First-principles data

α-Al2O3 (space group R-3c), Br on O's site by HSE06 (remark: this charge state isn't settled) → nearest-neighbour Br–O distance, charge state +3 1.80 angstrom, off-centre displacement of the Br atom at charge +3 0.75 angstrom, nearest-neighbour Br–Al distance, charge state +1 2.19 angstrom, off-centre displacement of the Br atom at charge +1 0.18 angstrom, nearest-neighbour Br–Al distance, charge state -1 2.20 angstrom, off-centre displacement of the Br atom at charge -1 0.21 angstrom